DFT results

the step in which adsorbed HCOOH and adsorbed F react to give adsorbed HCOO and adsorbed HF on Mo(111) was studied in rev-vdW-DF2 (remark: not checked against measurements), where its reaction energy (each species adsorbed separately) equals 0.45 eV.
Within r²SCAN+rVV10//rev-vdW-DF2, the elementary step COH* → OH* + C* on Ti<sub>5</sub>Si<sub>3</sub>(0001) with mixed Si/Ti termination (remark: not checked against measurements; run without spin, with rev-vdW-DF2's change with spin added; the program warned about an electronic state) is found to have a reaction energy (each species adsorbed separately) of -2.50 eV.
Within optB88-vdW//rev-vdW-DF2, the reaction Ru(CH3)Cp(CO)* → Ru(CH3)(CO)* + (Cp)* on Ru(0001) (remark: this method puts whole depositions too far uphill) is found to have a reaction energy (each species adsorbed separately) of -0.69 eV.
Within rev-vdW-DF2, the reaction Al(EtCp)(CH3)2* → Al(EtCp)(CH3)* + CH3* on Al/Ni-terminated NiAl(110) (remark: this method puts whole depositions too far uphill) is found to have a reaction energy (each species adsorbed separately) of -0.01 eV.
The reaction Si-H* + SiHCl3 → Si-SiHCl2* + HCl on H/Si(110) (1 H on each first-layer Si) (surface cell area 1.25 nm²) was studied in ωB97M-V//r²SCAN+rVV10 (remark: not checked against measurements), where its reaction energy (from the separated reactants to the adsorbed products) equals 0.56 eV, its reaction energy (from the separated reactants to the separated products) equals 0.80 eV, its reaction energy (from the separated reactants to the separated products, with the surface annealed) equals 0.66 eV and its desorption energy of the gaseous product equals 0.24 eV.
Within RPBE//r²SCAN+rVV10, the reaction Hf(NMe2)4 → C8H23HfN4* + H* (by C-H scission, with the H going to the surface's N; Hf(NMe2)4 = tetrakis(dimethylamido)hafnium) on clean TiN(100) (surface cell area 1.16 nm²) (remark: not checked against measurements) is found to have a reaction energy (from the separated reactants to the adsorbed products) of 2.00 eV.
Within RPBE//rev-vdW-DF2, the reaction CH3C(O)CHCHCHCH* + O* → CH2C(O)CHCHCHCH* + OH* on Ir(211) (remark: not checked against measurements) is found to have a reaction energy (each species adsorbed separately) of -0.12 eV.
Within HSE06-D3(BJ)//r²SCAN+rVV10, the reaction MoOCl4 → MoOCl3* + Cl* (with one of the surface's O pulled off it and onto the Mo) on a-Ta<sub>2</sub>O<sub>5</sub> (4.7 OH/nm²) (surface cell area 1.27 nm²) (remark: not checked against measurements; one patch of a glass that a learned potential made; other bonds change too; the slab has a lower form) is found to have a reaction energy (from the separated reactants to the adsorbed products) of -2.23 eV.
the reaction Mo((CH3)3CN)* → Mo* + (CH3)3CN* on Si-terminated tetragonal MoSi2(112) was studied in RPBE//rev-vdW-DF2 (remark: this method puts whole depositions too far uphill), where its reaction energy (each species adsorbed separately) equals 0.63 eV.
Within rev-vdW-DF2, ScCp2Cl* + Al(CH<sub>3</sub>)<sub>2</sub>* → ScCp2* + Al(CH<sub>3</sub>)<sub>2</sub>Cl* on the Al/Sc-terminated Al<sub>3</sub>Sc(111) surface (remark: this method puts whole depositions too far uphill) is found to have a reaction energy (each species adsorbed separately) of 0.15 eV.
The reaction SiHCl3 → SiHCl2* + Cl* (opening one of the surface's Si-O bonds) on dehydrated amorphous SiO<sub>2</sub> with 1.4 free OH groups per nm² and strained, exposed Si atoms (surface cell area 1.45 nm²) was studied in optB88-vdW//r²SCAN+rVV10 (remark: not checked against measurements; one patch of a glass that a learned potential made; the slab has a lower form), where its reaction energy (from the separated reactants to the adsorbed products, with the surface annealed) equals -1.47 eV.
Within rev-vdW-DF2, the reaction RhCp(CO)2* + O* → Rh(CO)2* + cyclo[CH(O)CHCHCHCH]* on Rh(111) (remark: this method puts whole depositions too far uphill) is found to have a reaction energy (each species adsorbed separately) of 0.15 eV.
Within r²SCAN+rVV10//rev-vdW-DF2, the reaction CCC* → C2* + C* on Si-terminated TiSi(210) (axes b < c < a) (remark: not checked against measurements; the surface itself rearranges) is found to have a reaction energy (each species adsorbed separately) of 0.84 eV.
The reaction Ru(tmm)(CO)3 → RuC7H6O3* (in which the surface's Si-N bond parts; Ru(tmm)(CO)3 = tricarbonyl(trimethylenemethane)ruthenium) on a-Si<sub>3</sub>N<sub>4</sub> with 4.3 F/nm² and 4.3 NH/nm² (surface cell area 1.16 nm²) was studied in ωB97M-V//r²SCAN+rVV10 (remark: not checked against measurements; its edge-sharing tetrahedra may be unusually reactive; one patch of a glass that a learned potential made; the slab has a lower form), where its reaction energy (from the separated reactants to the adsorbed products) equals -0.07 eV.
Within r²SCAN+rVV10//rev-vdW-DF2, the reaction CuI* → Cu* + I* on Al-terminated θ-CuAl2(001) (remark: this method puts whole depositions too far uphill; the surface itself rearranges) is found to have a reaction energy (each species adsorbed separately) of 0.01 eV.
Within optB88-vdW//r²SCAN+rVV10, the reaction MoCp2H2 → MoH2(C5H5)* + C5H5* (MoCp2H2 = bis(cyclopentadienyl)dihydridomolybdenum) on bare C54-TiSi2(001) (1.57 nm² cell) (remark: not checked against measurements; other bonds change too; the slab has a lower form) is found to have a reaction energy (from the separated reactants to the adsorbed products) of -3.62 eV.